Simulation summary

(101) CoNiSi4 surface (No. 123), ISPIN = 1
functional: DFT (r2SCAN)
specific surface energy: 1.48 J/m²

(10-10) AlBe3CuO5 surface (No. 186)
functional: r²SCAN+U
specific surface energy: 1.37 J/m²

(010) As4Hf5 surface (No. 64)
functional: DFT (r2SCAN)
specific surface energy: 1.36 J/m²

(321) KNi2P4 surface (No. 139), ISPIN = 1
functional: DFT (PBEsol)
specific surface energy: 0.75 J/m²

(100) Hg4O25Ta4Ti6 surface (No. 2)
functional: DFT (r2SCAN)
specific surface energy: 0.50 J/m²

(100) Ga6La4NaRh6 surface (No. 229)
functional: DFT (r2SCAN)
specific surface energy: 1.26 J/m²

Ni2Zn3Si (Fd-3m), (111) surface, no spin
functional: DFT (r2SCAN)
specific surface energy: 1.64 J/m²

(302) Bi2Cu3LaO3S3 surface (No. 59)
functional: DFT (r2SCAN)
specific surface energy: 0.62 J/m²

(601) AlPt5Zr surface (No. 12)
functional: DFT (PBEsol)
specific surface energy: 2.25 J/m²

(11-1) Ba16O40OsTiW6 surface (No. 1)
functional: DFT (r2SCAN)
specific surface energy: 0.47 J/m²

(211) AlAuZn surface (No. 216)
functional: DFT (r2SCAN)
remark: perhaps lowered by a distortion
specific surface energy: 0.97 J/m²

(121) CaCu2Se4Sn surface (No. 82)
functional: DFT (r2SCAN)
remark: may be polar
specific surface energy: 0.41 J/m²